Simulation summary

ZrSi2 (Cmcm), (110) surface, 7.1 Å film | LDA | work function Φ: 3.40 eV; vs observed: ZrSi2 (Cmcm): work function 3.9 eV (approximate mid-value of reported values)
YCo2Ge2 (I4/mmm), (100) surface, 3.9 Å film | PBEsol | work function Φ: 4.30 eV
trigonal Pt2SSeTe2 (P3m1), 2D form, layer count 2 | PBEsol (remark: doubtful) | work function Φ: 5.00 eV
(10-10) rhombohedral AlCo surface (R-3m), thickness t = 3.9 Å | PBE | work function Φ: 4.27 eV
(001) monoclinic RuSSb surface (P21/c), thickness t = 5.7 Å | PBEsol | work function Φ: 4.67 eV
(100) monoclinic CoGeIrSi surface (P21), thickness t = 9.3 Å | PBEsol | work function Φ: 4.65 eV
(11-20) rhombohedral AgCo surface (R-3m), thickness t = 4.0 Å | PBEsol | work function Φ: 4.49 eV
(001) C54 Si2Ti surface (Fddd), thickness t = 8.6 Å | PBE | work function Φ: 3.67 eV; vs observed: Si2Ti (Fddd): work function 3.95 eV
FeCoNi (P3m1), (11-20) surface, 3.7 Å film | PBEsol | work function Φ: 4.47 eV
Ag2Au3, slab cut parallel to the (001) plane, approx. thickness: 7 Å, orientation: {110} (parent cubic basis) | PBE | work function Φ: 3.94 eV
(110) orthorhombic AlB2Re2 surface (Cmmm), thickness t = 8.8 Å | PBEsol | work function Φ: 4.92 eV
Co (Fd-3m), (111) surface, 13.2 Å film | PBE | work function Φ: 4.98 eV; vs observed: Co (phase not stated): work function 5 eV (typical literature value)
(10-10) trigonal AuCuSb2 surface (P-3m1), thickness t = 11.1 Å | PBE | work function Φ: 4.29 eV
hcp Zn (P63/mmc), (10-10) surface, 9.1 Å film | PBE | work function Φ: 4.26 eV; vs observed: Zn (P63/mmc): work function 4.24 eV (clean surface in vacuum)
(010) orthorhombic FeNiPd surface (Imm2), thickness t = 7.0 Å | PBEsol | work function Φ: 4.65 eV
(11-20) hexagonal Al3Ir surface (P63/mmc), thickness t = 6.4 Å | PBE | work function Φ: 4.53 eV
(100) orthorhombic CoCuGe2 surface (Pmn21), thickness t = 3.5 Å | PBEsol | work function Φ: 4.71 eV
PtPdSi2 (Pmn21), (100) surface, 3.6 Å film | PBEsol | work function Φ: 4.94 eV
(110) orthorhombic IrSn4 surface (Ccce), thickness t = 11.3 Å | WC | work function Φ: 4.18 eV
(10-10) rhombohedral CoPd surface (R-3m), thickness t = 3.8 Å | PBEsol | work function Φ: 4.83 eV
ZrTiSe4, Al substituting for Ti in a sheet, under +0.5% of biaxial strain in its plane, 25% Al | PBEsol | work function Φ: 5.75 eV
Re2C (P63/mmc), (10-10) surface, 5.0 Å film | r²SCAN | work function Φ: 4.73 eV
tetragonal CuO2Sn (P4mm), 2D form, layer count 3 | PBE+D3(BJ) (remark: doubtful) | work function Φ: 4.93 eV
(0001) hexagonal Cd3Th surface (P63/mmc), thickness t = 4.9 Å | PBEsol | work function Φ: 3.96 eV